1. polar orthorhombic (Pca21) ZrO2 with Sc on 6.25% of the cation sites and compensating vacancies on 1.56% of the O sites, fully relaxed, one Zr30Sc2O63 SQS, uniform switching through the tetragonal P4_2/nmc structure: HSE06 on r2SCAN+rVV10 geometries (remark: not checked against measurements) switching barrier 30.2 meV per formula unit